Relaxed structures from a DFT study of B substituting for Si at the Σ3 (112)[1-10] symmetric tilt grain boundary in diamond-cubic Si

They can include metastable forms and reference structures, such as a clean host or a free molecule. Learned potentials proposed many of the starting structures, and made any amorphous part.

A periodic cell (BSi223, net moment 0.1 μB), relaxed in r2SCAN:
224
Lattice="11.549 9.4297 0 -3.8497 9.4297 0 0 0 31.8957" pbc="T T T"
Si -2.778 10.245 0.089
Si 0.859 10.242 0.087
Si 4.923 10.245 0.09
Si 8.558 10.241 0.089
Si 2.888 11.462 0.446
Si 10.587 11.462 0.447
Si -0.959 11.699 0.499
Si 6.743 11.7 0.501
Si 0.896 6.314 1.684
Si 4.882 6.315 1.68
Si -2.188 8.612 1.728
Si 0.268 8.613 1.738
Si 5.514 8.612 1.731
Si 7.972 8.614 1.745
Si 4.748 15.744 1.687
Si 8.731 15.744 1.68
Si -0.964 2.987 2.678
Si 2.891 3.174 2.699
Si 2.89 5.575 2.744
Si 2.886 12.417 2.677
Si 6.744 12.603 2.703
Si 6.743 15.005 2.749
Si -0.963 5.369 2.783
Si 2.887 14.799 2.783
Si 0.989 2.331 3.824
Si 0.937 11.759 3.835
Si 4.84 11.76 3.822
Si 8.64 11.761 3.842
Si -2.809 9.402 3.876
Si 0.878 9.4 3.899
Si 4.888 9.402 3.878
Si 8.583 9.401 3.908
Si 2.892 8.632 4.928
Si 6.753 18.066 4.94
Si -0.966 6.215 5.001
Si 6.733 6.215 5
Si 2.89 6.271 4.989
Si 6.746 15.703 4.996
Si -0.979 8.59 5.099
Si 6.721 8.59 5.1
Si 0.967 3.112 6.037
Si 4.816 12.54 6.033
Si 0.971 5.471 6.107
Si 4.803 5.467 6.116
Si 0.957 12.535 6.054
Si 8.663 12.536 6.062
Si 4.823 14.899 6.103
Si 8.658 14.899 6.128
Si 2.897 11.768 7.145
Si -0.946 2.349 7.165
Si 2.898 9.399 7.199
Si 10.625 9.406 7.217
Si -0.972 11.752 7.156
Si 6.727 11.752 7.154
Si -0.986 9.382 7.303
Si 6.712 9.384 7.305
Si 4.803 6.239 8.345
Si 0.966 6.253 8.33
Si 0.973 8.613 8.337
Si 8.687 8.611 8.316
Si 4.82 15.681 8.325
Si 4.782 8.598 8.428
Si 8.668 15.673 8.361
Si -2.889 8.602 8.467
Si -0.934 3.137 9.376
Si 2.87 3.113 9.361
Si 6.72 12.546 9.357
Si 2.901 12.551 9.351
Si -0.944 5.525 9.504
Si 2.876 5.49 9.475
Si 2.896 14.927 9.459
Si 6.731 14.921 9.473
Si 0.967 11.739 10.381
Si 4.807 11.7 10.431
Si 8.667 11.744 10.378
Si 0.967 2.258 10.45
Si 0.942 9.39 10.55
Si 8.681 9.393 10.523
Si 4.777 9.363 10.698
Si -2.828 9.351 10.756
Si 2.843 6.306 11.71
Si 6.756 6.289 11.704
Si 6.707 15.725 11.711
Si -0.903 6.36 11.752
Si 2.777 8.681 11.831
Si 6.804 8.663 11.77
Si 10.528 8.669 11.798
Si -0.818 8.76 12.018
Si 0.929 12.608 12.51
Si 8.67 12.633 12.501
Si 1.024 2.951 12.646
Si 4.788 12.421 12.619
Si 0.974 5.326 12.745
Si 4.793 5.501 12.716
Si 4.805 14.788 12.737
Si 8.678 14.954 12.716
Si -0.826 11.64 13.743
Si 2.774 11.834 13.727
Si 6.812 11.876 13.72
Si 10.523 11.864 13.718
B -0.255 9.607 13.91
Si 1.938 9.592 13.927
Si 7.423 9.584 13.922
Si 9.882 9.584 13.932
Si 0.994 5.261 15.075
Si 4.789 5.414 15.061
Si 4.802 14.714 15.072
Si 8.666 14.891 15.062
Si 2.941 3.947 15.431
Si -1.004 4.05 15.46
Si 2.831 13.464 15.459
Si 6.786 13.486 15.47
Si -0.792 8.732 15.77
Si 2.743 8.632 15.982
Si 6.825 8.614 16.022
Si 10.49 8.615 16.022
Si -2.815 7.475 16.317
Si 0.928 7.186 16.39
Si 8.657 7.172 16.43
Si 4.777 7.406 16.352
Si -1.033 3.121 17.607
Si 2.958 3.107 17.614
Si -0.279 10.23 17.6
Si 2.178 10.248 17.641
Si 9.882 10.255 17.649
Si 2.813 12.545 17.611
Si 6.802 12.555 17.618
Si 7.425 10.253 17.662
Si 0.942 6.277 18.595
Si 4.801 6.455 18.588
Si 4.806 15.693 18.625
Si 8.679 15.909 18.556
Si 0.962 3.869 18.658
Si 4.808 4.069 18.705
Si 4.804 13.292 18.669
Si 8.665 13.516 18.698
Si 2.846 7.105 19.731
Si 6.721 16.537 19.725
Si -0.941 7.105 19.753
Si 6.753 7.106 19.751
Si -0.884 9.462 19.775
Si 2.802 9.464 19.786
Si 6.815 9.465 19.819
Si 10.504 9.466 19.792
Si 0.958 0.803 20.823
Si 4.796 10.231 20.837
Si 0.956 3.167 20.902
Si 4.805 12.593 20.911
Si 0.962 12.65 20.919
Si 8.664 12.659 20.915
Si 0.964 10.274 20.996
Si 8.673 10.28 21.012
Si 2.876 6.321 21.945
Si 6.736 15.753 21.941
Si -0.954 3.967 22.036
Si 2.874 3.964 22.022
Si -0.962 6.327 21.97
Si 6.735 6.327 21.969
Si 2.892 13.396 22.038
Si 6.726 13.395 22.022
Si 0.968 7.111 23.069
Si 4.796 7.093 23.061
Si 8.671 7.111 23.062
Si -2.908 9.462 23.095
Si 4.787 9.459 23.104
Si 8.65 16.524 23.063
Si 0.974 9.477 23.204
Si 8.679 9.478 23.214
Si 2.878 3.178 24.245
Si -0.989 10.253 24.231
Si 6.71 10.253 24.233
Si 6.729 12.608 24.245
Si -0.959 3.189 24.266
Si 2.902 10.265 24.327
Si 10.609 10.265 24.328
Si 2.89 12.619 24.267
Si 0.975 6.313 25.275
Si 4.793 6.308 25.271
Si 4.826 15.743 25.27
Si 8.644 15.738 25.272
Si 0.969 3.944 25.393
Si 4.799 3.937 25.384
Si 4.819 13.374 25.392
Si 8.65 13.367 25.384
Si -0.967 7.119 26.305
Si 6.733 7.119 26.301
Si 2.886 7.159 26.354
Si -0.981 9.464 26.442
Si 6.718 9.464 26.444
Si 6.736 16.589 26.353
Si 2.893 9.494 26.595
Si 10.595 9.494 26.596
Si 0.993 3.136 27.636
Si 0.929 12.565 27.63
Si 4.843 12.566 27.635
Si 8.628 12.565 27.63
Si -2.819 10.2 27.723
Si 0.884 10.198 27.698
Si 4.88 10.2 27.723
Si 8.584 10.198 27.698
Si -0.964 6.236 28.435
Si 6.736 6.236 28.433
Si 2.887 6.425 28.541
Si 6.736 15.855 28.54
Si -0.965 3.915 28.657
Si 2.887 4.065 28.679
Si 2.885 13.346 28.657
Si 6.737 13.494 28.68
Si -2.811 6.997 29.665
Si 0.884 6.996 29.663
Si 4.89 6.998 29.664
Si 4.734 16.426 29.664
Si -2.194 9.287 29.873
Si 0.271 9.287 29.864
Si 5.506 9.287 29.873
Si 7.971 9.287 29.865
Si -0.962 3.993 31.01
Si 2.888 4.146 31.019
Si 2.888 13.423 31.01
Si 6.738 13.576 31.019
Si 0.916 5.396 31.422
Si 4.859 5.395 31.42
Si 4.767 14.826 31.423
Si 8.708 14.825 31.421

A periodic cell (BSi223, net moment 0.1 μB), relaxed in r2SCAN:
224
Lattice="11.549 9.4297 0 -3.8497 9.4297 0 0 0 31.8957" pbc="T T T"
Si 0.854 10.249 0.089
Si -2.783 10.251 0.092
Si 4.915 10.251 0.09
Si 8.554 10.251 0.091
Si 2.883 11.468 0.45
Si 10.585 11.469 0.454
Si -0.964 11.705 0.504
Si 6.733 11.705 0.505
Si 0.893 6.321 1.685
Si 4.876 6.321 1.682
Si -2.19 8.619 1.732
Si 0.265 8.619 1.738
Si 5.507 8.618 1.728
Si 7.962 8.619 1.736
Si 4.741 15.75 1.683
Si 8.727 15.751 1.683
Si -0.962 2.995 2.687
Si 2.887 3.181 2.705
Si 2.885 5.581 2.746
Si 2.881 12.423 2.681
Si 6.731 12.609 2.707
Si 6.735 15.01 2.742
Si -0.965 5.377 2.785
Si 2.882 14.805 2.782
Si 0.992 2.343 3.843
Si 0.933 11.767 3.839
Si 4.828 11.767 3.837
Si 8.632 11.767 3.834
Si -2.81 9.412 3.879
Si 0.877 9.408 3.895
Si 4.885 9.409 3.874
Si 8.575 9.408 3.893
Si 2.891 8.64 4.922
Si 6.741 18.068 4.917
Si -0.967 6.223 5.001
Si 6.728 6.221 4.998
Si 2.887 6.279 4.99
Si 6.735 15.706 4.985
Si -0.977 8.598 5.099
Si 6.719 8.595 5.091
Si 0.977 3.126 6.063
Si 0.969 5.489 6.116
Si 4.799 5.474 6.117
Si 0.955 12.542 6.058
Si 4.797 12.545 6.056
Si 8.653 12.544 6.05
Si 4.816 14.904 6.1
Si 8.649 14.905 6.111
Si -0.957 2.349 7.146
Si 2.9 9.41 7.189
Si 10.602 9.41 7.182
Si -0.955 11.765 7.191
Si 2.873 11.777 7.182
Si 6.723 11.759 7.152
Si -0.981 9.396 7.301
Si 6.71 9.391 7.293
Si 4.802 6.243 8.347
Si 0.967 6.278 8.338
Si 0.984 8.649 8.345
Si 8.679 8.613 8.308
Si 4.81 15.685 8.319
Si 8.651 15.681 8.339
Si -2.913 8.611 8.41
Si 4.785 8.604 8.413
Si -0.957 3.128 9.353
Si 2.918 3.113 9.408
Si 2.85 12.548 9.403
Si 6.715 12.553 9.354
Si -0.96 5.507 9.457
Si 2.873 5.492 9.475
Si 2.895 14.926 9.46
Si 6.724 14.927 9.462
Si 0.962 2.296 10.422
Si 4.797 11.721 10.423
Si 8.654 11.739 10.381
Si 8.658 9.383 10.522
Si 0.989 9.465 10.552
Si 0.965 11.858 10.647
Si -2.897 9.384 10.67
Si 4.792 9.378 10.674
Si -0.934 6.312 11.695
Si 2.899 6.262 11.718
Si 6.714 6.256 11.711
Si 6.697 15.732 11.701
Si 2.824 8.647 11.802
Si 6.785 8.638 11.773
Si -0.884 8.684 11.765
Si 10.514 8.672 11.786
B 0.955 12.633 12.506
Si 8.655 12.626 12.507
Si 1.029 3.017 12.607
Si 4.731 12.445 12.608
Si 4.807 5.246 12.671
Si 0.965 5.377 12.719
Si 4.795 14.805 12.721
Si 8.659 14.951 12.711
Si -0.68 11.975 13.576
Si 2.591 11.972 13.577
Si 6.768 11.876 13.712
Si 10.541 11.878 13.715
Si -0.268 9.636 13.895
Si 2.181 9.633 13.902
Si 7.416 9.591 13.914
Si 9.885 9.597 13.925
Si 4.806 5.452 15.027
Si 0.973 5.294 15.056
Si 4.787 14.715 15.059
Si 8.655 14.876 15.059
Si 2.95 4.038 15.431
Si 2.808 13.464 15.432
Si -1.005 4.057 15.463
Si 6.767 13.481 15.465
Si 6.832 8.632 16.023
Si 10.469 8.621 16.025
Si -0.863 8.653 16.001
Si 2.775 8.658 16.003
Si 4.798 7.418 16.347
Si 0.958 7.191 16.407
Si 8.645 7.169 16.427
Si -2.887 7.419 16.373
Si -1.035 3.128 17.611
Si 2.948 3.126 17.592
Si 2.81 12.555 17.591
Si 6.795 12.559 17.618
Si -0.275 10.26 17.666
Si 2.181 10.263 17.659
Si 7.424 10.26 17.668
Si 9.88 10.261 17.658
Si 0.954 6.276 18.61
Si 4.805 6.455 18.582
Si 4.801 15.695 18.626
Si 8.66 15.887 18.602
Si 0.96 3.872 18.662
Si 4.806 4.071 18.695
Si 4.796 13.295 18.667
Si 8.658 13.503 18.711
Si 2.856 7.108 19.738
Si 6.704 16.538 19.746
Si -0.939 7.11 19.757
Si 6.75 7.107 19.754
Si -0.885 9.469 19.821
Si 2.802 9.466 19.799
Si 6.813 9.467 19.823
Si 10.502 9.467 19.801
Si 0.949 0.808 20.843
Si 4.796 10.235 20.845
Si 0.956 3.17 20.907
Si 4.8 12.596 20.912
Si 0.96 12.654 20.916
Si 8.66 12.653 20.926
Si 0.971 10.279 21.021
Si 8.669 10.278 21.022
Si -0.957 3.971 22.04
Si 2.874 3.968 22.025
Si -0.962 6.33 21.975
Si 2.878 6.325 21.952
Si 6.732 6.33 21.973
Si 2.888 13.4 22.04
Si 6.72 13.397 22.027
Si 6.727 15.754 21.957
Si 0.968 7.114 23.075
Si 4.795 7.097 23.068
Si 8.664 7.113 23.075
Si -2.913 9.464 23.11
Si 4.785 9.463 23.111
Si 8.647 16.528 23.068
Si 0.977 9.479 23.222
Si 8.676 9.478 23.224
Si 2.876 3.183 24.249
Si -0.991 10.258 24.239
Si 6.707 10.258 24.239
Si -0.962 3.194 24.27
Si 2.904 10.27 24.338
Si 10.604 10.27 24.338
Si 2.886 12.624 24.271
Si 6.724 12.612 24.25
Si 0.972 6.317 25.28
Si 4.79 6.312 25.278
Si 4.821 15.746 25.28
Si 8.641 15.742 25.277
Si 0.967 3.948 25.398
Si 4.796 3.941 25.389
Si 4.815 13.378 25.398
Si 8.646 13.371 25.388
Si -0.97 7.123 26.309
Si 6.728 7.124 26.309
Si 2.883 7.164 26.358
Si -0.985 9.469 26.449
Si 6.714 9.469 26.449
Si 6.733 16.593 26.357
Si 2.891 9.499 26.604
Si 10.591 9.498 26.604
Si 0.989 3.14 27.64
Si 0.925 12.569 27.634
Si 4.838 12.57 27.64
Si 8.625 12.57 27.633
Si -2.822 10.204 27.729
Si 0.881 10.203 27.704
Si 4.877 10.205 27.729
Si 8.58 10.204 27.703
Si -0.968 6.24 28.439
Si 6.731 6.241 28.439
Si 2.883 6.43 28.545
Si 6.733 15.86 28.544
Si -0.969 3.92 28.662
Si 2.883 4.069 28.683
Si 2.881 13.351 28.661
Si 6.733 13.499 28.683
Si -2.814 7.003 29.668
Si 0.881 7.003 29.667
Si 4.885 7.003 29.669
Si 4.73 16.433 29.666
Si -2.198 9.292 29.878
Si 0.267 9.293 29.869
Si 5.502 9.292 29.877
Si 7.968 9.294 29.869
Si -0.966 3.998 31.015
Si 2.883 4.151 31.023
Si 2.883 13.428 31.013
Si 6.733 13.581 31.023
Si 0.912 5.402 31.424
Si 4.854 5.401 31.424
Si 4.762 14.831 31.423
Si 8.704 14.831 31.424

A periodic cell (BSi223, net moment 0.2 μB), relaxed in r2SCAN:
224
Lattice="11.549 9.4297 0 -3.8497 9.4297 0 0 0 31.8957" pbc="T T T"
Si -2.779 10.241 0.089
Si 0.858 10.239 0.086
Si 4.92 10.242 0.087
Si 8.558 10.239 0.086
Si 2.887 11.459 0.444
Si 10.587 11.46 0.447
Si -0.96 11.695 0.499
Si 6.74 11.696 0.498
Si 0.896 6.31 1.685
Si 4.88 6.311 1.682
Si -2.187 8.608 1.73
Si 0.269 8.609 1.736
Si 5.512 8.608 1.726
Si 7.967 8.609 1.734
Si 4.746 15.74 1.683
Si 8.731 15.74 1.69
Si -0.962 2.983 2.679
Si 2.89 3.169 2.7
Si 2.889 5.57 2.746
Si 2.886 12.413 2.675
Si 6.74 12.599 2.699
Si -0.959 5.366 2.793
Si 2.887 14.795 2.783
Si 6.736 14.999 2.751
Si 0.99 2.329 3.829
Si 0.938 11.755 3.833
Si 4.838 11.757 3.822
Si 8.637 11.755 3.833
Si -2.807 9.398 3.879
Si 0.881 9.396 3.895
Si 4.89 9.398 3.873
Si 8.579 9.396 3.893
Si 2.896 8.627 4.921
Si 6.744 18.056 4.919
Si -0.956 6.209 5.015
Si 6.733 6.208 5.001
Si 2.891 6.265 4.992
Si 6.733 15.694 4.999
Si -0.972 8.585 5.099
Si 6.723 8.584 5.092
Si 0.97 3.111 6.043
Si 4.813 12.536 6.035
Si 0.983 5.472 6.134
Si 4.804 5.463 6.119
Si 0.96 12.531 6.05
Si 8.658 12.531 6.051
Si 4.811 14.895 6.123
Si 8.653 14.893 6.119
Si -0.954 2.334 7.146
Si 6.727 11.746 7.149
Si 2.895 11.764 7.148
Si 2.909 9.394 7.189
Si 10.604 9.395 7.186
Si -0.966 11.749 7.159
Si -0.975 9.381 7.302
Si 6.713 9.377 7.296
Si 0.991 8.618 8.337
Si 8.681 8.599 8.315
Si 8.657 15.666 8.349
Si 4.806 6.224 8.352
Si 0.995 6.25 8.37
Si -2.909 8.596 8.41
Si 4.79 8.589 8.42
Si 4.792 15.67 8.356
Si -0.954 3.111 9.355
Si 2.892 3.114 9.361
Si 6.718 12.542 9.352
Si 2.892 12.555 9.351
Si -0.951 5.492 9.467
Si 2.909 5.491 9.539
Si 6.719 5.501 9.525
Si 6.724 14.918 9.471
Si 0.967 2.28 10.424
Si 4.804 11.706 10.425
Si 8.652 11.719 10.383
Si 0.977 11.779 10.444
Si 8.646 9.357 10.531
Si 1.009 9.402 10.553
Si -2.897 9.37 10.669
Si 4.8 9.364 10.684
Si -0.899 6.301 11.704
Si 6.674 15.724 11.708
Si 3.09 6.194 11.831
Si 6.533 6.191 11.823
Si 2.847 8.595 11.813
Si 6.777 8.588 11.785
Si -0.883 8.672 11.763
Si 10.513 8.662 11.785
Si 8.657 12.632 12.498
Si 0.963 12.861 12.507
Si 0.97 3.027 12.604
Si 4.797 12.456 12.603
Si 1.035 5.389 12.724
B 4.813 5.482 12.716
Si 4.736 14.818 12.724
Si 8.663 14.955 12.71
Si 2.994 2.487 13.689
Si 2.777 11.911 13.691
Si 6.802 11.874 13.715
Si 10.513 11.877 13.717
Si -0.265 9.62 13.899
Si 2.195 9.611 13.903
Si 7.418 9.58 13.907
Si 9.884 9.59 13.92
Si 4.811 5.473 14.795
Si 0.966 5.296 15.058
Si 4.804 14.721 15.059
Si 8.659 14.877 15.059
Si 2.963 4.088 15.437
Si 2.807 13.515 15.437
Si -1.007 4.055 15.465
Si 6.777 13.481 15.466
Si -0.859 8.649 16.008
Si 2.786 8.642 16.004
Si 6.827 8.627 16.014
Si 10.474 8.627 16.023
Si 4.804 7.369 16.277
Si 0.959 7.19 16.41
Si 8.651 7.176 16.422
Si -2.886 7.42 16.373
Si -1.032 3.127 17.612
Si 2.963 3.147 17.587
Si 2.191 10.272 17.643
Si 2.806 12.575 17.584
Si 6.798 12.557 17.616
Si -0.267 10.274 17.655
Si 7.422 10.257 17.661
Si 9.879 10.261 17.655
Si 4.81 6.452 18.543
Si 0.956 6.277 18.609
Si 4.805 15.7 18.619
Si 8.662 15.886 18.6
Si 0.966 3.874 18.656
Si 4.811 4.076 18.706
Si 4.798 13.299 18.66
Si 8.66 13.502 18.71
Si 2.868 7.11 19.719
Si 6.747 7.107 19.736
Si 6.707 16.538 19.743
Si -0.937 7.114 19.753
Si -0.881 9.475 19.811
Si 2.807 9.471 19.786
Si 6.815 9.466 19.817
Si 10.505 9.467 19.797
Si 0.953 0.809 20.837
Si 4.8 10.236 20.838
Si 0.96 3.171 20.901
Si 4.802 12.597 20.904
Si 0.964 12.653 20.919
Si 8.662 12.652 20.924
Si 0.976 10.278 21.013
Si 8.671 10.276 21.017
Si 2.885 6.326 21.937
Si -0.953 3.971 22.034
Si 2.877 3.969 22.022
Si -0.959 6.331 21.97
Si 6.733 6.33 21.96
Si 2.893 13.4 22.037
Si 6.722 13.396 22.023
Si 6.73 15.753 21.954
Si -2.899 7.097 23.064
Si 0.975 7.112 23.066
Si 4.799 7.095 23.062
Si 8.664 7.111 23.067
Si -2.91 9.463 23.104
Si 4.788 9.461 23.104
Si 0.981 9.477 23.215
Si 8.678 9.476 23.219
Si 2.879 3.18 24.245
Si -0.987 10.255 24.233
Si 6.71 10.254 24.235
Si 6.727 12.609 24.246
Si -0.958 3.192 24.265
Si 2.907 10.267 24.333
Si 10.607 10.267 24.333
Si 2.89 12.621 24.267
Si 0.977 6.313 25.273
Si 4.794 6.308 25.271
Si 4.822 15.742 25.274
Si 8.644 15.738 25.273
Si 0.97 3.944 25.394
Si 4.799 3.937 25.385
Si 4.819 13.374 25.395
Si 8.65 13.367 25.382
Si -0.966 7.119 26.304
Si 6.731 7.119 26.305
Si 2.887 7.159 26.354
Si -0.981 9.464 26.444
Si 6.717 9.464 26.445
Si 6.735 16.589 26.353
Si 2.894 9.494 26.599
Si 10.594 9.494 26.599
Si 0.992 3.135 27.637
Si 0.928 12.564 27.63
Si 4.842 12.565 27.637
Si 8.628 12.564 27.628
Si -2.819 10.199 27.725
Si 0.884 10.197 27.7
Si 4.88 10.199 27.725
Si 8.583 10.198 27.699
Si -0.964 6.234 28.435
Si 6.734 6.234 28.435
Si 2.887 6.424 28.541
Si 6.736 15.854 28.54
Si -0.966 3.914 28.658
Si 2.886 4.063 28.68
Si 2.884 13.344 28.657
Si 6.737 13.493 28.679
Si -2.81 6.995 29.667
Si 0.884 6.994 29.664
Si 4.888 6.995 29.666
Si 4.734 16.424 29.663
Si -2.194 9.284 29.874
Si 0.271 9.285 29.865
Si 5.506 9.285 29.873
Si 7.971 9.286 29.864
Si -0.964 3.991 31.011
Si 2.887 4.143 31.019
Si 2.886 13.421 31.009
Si 6.738 13.574 31.019
Si 0.916 5.393 31.422
Si 4.857 5.392 31.422
Si 4.766 14.823 31.421
Si 8.708 14.824 31.426

A periodic cell (BSi223, net moment 0.2 μB), relaxed in r2SCAN:
224
Lattice="11.549 9.4297 0 -3.8497 9.4297 0 0 0 31.8957" pbc="T T T"
Si -2.778 10.238 0.087
Si 0.858 10.234 0.086
Si 4.92 10.237 0.086
Si 8.558 10.234 0.084
Si 2.887 11.455 0.443
Si 10.587 11.456 0.444
Si -0.958 11.692 0.498
Si 6.741 11.691 0.495
Si 0.896 6.305 1.691
Si 4.88 6.305 1.679
Si -2.186 8.603 1.725
Si 0.269 8.605 1.738
Si 5.512 8.602 1.724
Si 7.968 8.604 1.734
Si 4.745 15.734 1.683
Si 8.731 15.736 1.679
Si -0.965 2.979 2.675
Si 2.892 3.164 2.699
Si 2.884 12.407 2.675
Si 6.741 12.593 2.696
Si 6.74 14.994 2.743
Si -0.966 5.361 2.789
Si 2.893 5.564 2.751
Si 2.885 14.79 2.783
Si 0.988 2.321 3.82
Si 4.839 11.749 3.817
Si 8.636 11.749 3.832
Si 0.937 11.751 3.837
Si -2.811 9.392 3.871
Si 0.88 9.391 3.9
Si 4.89 9.391 3.87
Si 8.578 9.39 3.894
Si 2.898 8.62 4.921
Si 6.744 18.049 4.917
Si -0.974 6.202 5.011
Si 6.733 6.202 5.002
Si 2.899 6.258 5.001
Si 6.739 15.687 4.989
Si -0.98 8.578 5.095
Si 6.721 8.578 5.093
Si 0.964 3.1 6.032
Si 4.816 12.528 6.028
Si 0.971 5.459 6.106
Si 4.814 5.462 6.143
Si 0.96 12.527 6.057
Si 8.655 12.523 6.051
Si 4.822 14.887 6.105
Si 8.642 14.884 6.135
Si 6.726 11.739 7.15
Si 2.9 11.757 7.146
Si 10.594 11.755 7.143
Si 2.914 9.388 7.188
Si 10.604 9.384 7.186
Si -0.973 11.74 7.15
Si -0.988 9.371 7.299
Si 6.717 9.37 7.298
Si 0.967 6.24 8.329
Si 0.986 8.599 8.309
Si 8.684 8.589 8.317
Si 4.817 15.654 8.332
Si 4.833 6.229 8.387
Si -2.915 8.58 8.419
Si 4.794 8.597 8.435
Si 8.628 15.65 8.376
Si 6.713 12.539 9.348
Si -0.954 3.108 9.35
Si 2.865 3.098 9.356
Si 2.919 12.538 9.35
Si -0.96 5.487 9.463
Si 2.881 5.477 9.475
Si 2.926 14.915 9.527
Si 6.7 14.911 9.534
Si 0.948 2.242 10.428
Si 0.971 11.741 10.375
Si 8.655 11.731 10.378
Si 0.98 9.39 10.514
Si 8.672 9.376 10.525
Si 4.821 11.722 10.473
Si -2.929 9.324 10.692
Si 4.831 9.362 10.707
Si -0.964 6.291 11.703
Si 2.888 6.293 11.709
Si 6.988 6.175 11.823
Si 6.837 8.581 11.785
Si 10.478 8.577 11.81
Si -0.89 8.66 11.763
Si 2.826 8.663 11.788
Si 6.482 15.602 11.827
Si 0.964 12.637 12.498
Si 8.652 12.636 12.497
Si 0.957 3.009 12.601
Si 4.81 12.69 12.58
Si 0.961 5.372 12.73
Si 4.884 5.529 12.704
B 4.809 14.774 12.734
Si 8.588 14.958 12.703
Si 2.962 2.447 13.715
Si 2.844 11.909 13.69
Si 6.773 11.905 13.687
Si 10.503 11.873 13.714
Si -0.259 9.592 13.912
Si 2.213 9.615 13.914
Si 7.401 9.61 13.898
Si 9.873 9.59 13.915
Si 4.809 14.757 14.803
Si 8.652 14.872 15.05
Si 0.958 5.291 15.066
Si 4.814 5.445 15.051
Si 2.874 13.515 15.434
Si 6.743 13.511 15.433
Si -1.016 4.05 15.462
Si 2.934 4.051 15.465
Si -0.861 8.632 16.018
Si 2.782 8.634 16.017
Si 6.845 8.628 16.005
Si 10.461 8.621 16.012
Si 8.651 7.129 16.328
Si 0.96 7.18 16.424
Si -2.895 7.414 16.363
Si 4.813 7.415 16.366
Si -1.035 3.121 17.608
Si 2.952 3.127 17.615
Si 2.19 10.273 17.646
Si 7.423 10.264 17.649
Si 9.876 10.255 17.649
Si 2.829 12.572 17.581
Si 6.788 12.568 17.582
Si -0.266 10.261 17.663
Si 0.957 6.267 18.621
Si 4.811 6.456 18.593
Si 4.804 15.69 18.559
Si 8.661 15.884 18.591
Si 0.955 3.865 18.668
Si 4.819 4.073 18.697
Si 4.808 13.296 18.662
Si 8.651 13.499 18.694
Si 2.86 7.11 19.74
Si 6.772 7.106 19.731
Si 6.695 16.531 19.718
Si -0.941 7.107 19.753
Si -0.881 9.466 19.817
Si 2.807 9.471 19.79
Si 6.818 9.468 19.806
Si 10.502 9.461 19.789
Si 0.949 0.801 20.836
Si 4.804 10.233 20.836
Si 0.955 3.163 20.909
Si 4.807 12.594 20.904
Si 8.659 12.649 20.913
Si 0.968 12.651 20.915
Si 0.976 10.276 21.015
Si 8.672 10.274 21.012
Si 6.725 15.75 21.936
Si -0.959 3.966 22.033
Si 2.878 3.964 22.019
Si -0.961 6.326 21.97
Si 2.882 6.322 21.95
Si 6.745 6.328 21.955
Si 2.896 13.398 22.034
Si 6.724 13.393 22.021
Si 0.97 7.109 23.071
Si 4.805 7.092 23.056
Si 8.669 7.108 23.067
Si -2.911 9.457 23.102
Si 4.79 9.458 23.102
Si 8.644 16.521 23.056
Si 0.981 9.474 23.216
Si 8.679 9.473 23.214
Si 2.88 3.176 24.242
Si -0.988 10.251 24.232
Si 6.711 10.252 24.232
Si 6.729 12.606 24.244
Si -0.961 3.188 24.264
Si 2.909 10.264 24.331
Si 10.606 10.263 24.331
Si 2.891 12.619 24.264
Si 0.975 6.31 25.276
Si 4.797 6.305 25.267
Si 4.825 15.739 25.273
Si 8.642 15.735 25.268
Si 0.97 3.941 25.39
Si 4.8 3.934 25.383
Si 4.82 13.371 25.392
Si 8.649 13.364 25.383
Si -0.969 7.116 26.302
Si 6.733 7.116 26.303
Si 2.889 7.156 26.351
Si -0.981 9.461 26.442
Si 6.718 9.461 26.442
Si 6.736 16.586 26.352
Si 2.895 9.491 26.597
Si 10.594 9.491 26.597
Si 0.993 3.132 27.633
Si 0.928 12.561 27.628
Si 4.842 12.561 27.634
Si 8.628 12.561 27.628
Si -2.819 10.196 27.723
Si 0.884 10.194 27.698
Si 4.881 10.195 27.723
Si 8.584 10.194 27.698
Si -0.965 6.231 28.433
Si 6.735 6.231 28.433
Si 2.887 6.42 28.539
Si 6.736 15.85 28.539
Si -0.964 3.912 28.656
Si 2.886 4.06 28.678
Si 2.885 13.341 28.655
Si 6.737 13.49 28.677
Si -2.811 6.992 29.664
Si 0.884 6.991 29.663
Si 4.889 6.992 29.664
Si 4.734 16.42 29.662
Si -2.194 9.282 29.872
Si 0.272 9.282 29.863
Si 5.506 9.281 29.871
Si 7.971 9.281 29.862
Si -0.962 3.987 31.009
Si 2.887 4.14 31.018
Si 2.887 13.416 31.008
Si 6.737 13.569 31.017
Si 0.917 5.391 31.424
Si 4.857 5.388 31.419
Si 4.766 14.818 31.42
Si 8.708 14.818 31.419
